Simulation summary

Formula	Symmetry	Functional	Remark	Electron effective mass m* from one-shot GW along the axis of largest mass [m_e]
La₂ZnTi₃O₁₀	#119	G0W0 from r2SCAN	or more	50